First-principles data

compound, symmetry, theory, formation energy per atom [eV per atom]
Ru4GeSi, Pmn21, PBEsol, -0.27